Simulation summary

At the ωB97X-D3(BJ) level, the gas-phase silylation NiCl2 + Si2H6 → Ni(SiH3)Cl + SiH3Cl shows a length of the new nickel–silicon bond in the first reaction product of 2.32 Å, a Mayer's bond order for the new nickel-silicon bond in the first-listed product of 0.97, a first product's Hirshfeld charge on nickel of 0.34 e, a newly formed Si–Cl bond distance in product 2 of 2.05 Å, a MBO of the newly formed Si–Cl bond in product 2 of 1.13 and a Hirshfeld charge of the silicon atom in the second product of 0.34 e.
According to ωB97X-D3(BJ), the gas-phase silylation Ni(CH2CHCH2)Cp + Si2H6 → Ni(SiH3)Cp + SiH3CH2CHCH2 has a length of the new nickel–silicon bond in the first reaction product of 2.32 Å, a Mayer's bond order for the new nickel-silicon bond in the first-listed product of 0.95, a first product's Hirshfeld charge on nickel of 0.20 e, a newly formed Si–C bond distance in product 2 of 1.88 Å, a MBO of the newly formed Si–C bond in product 2 of 1.03 and a Hirshfeld charge of the silicon atom in the second product of 0.31 e.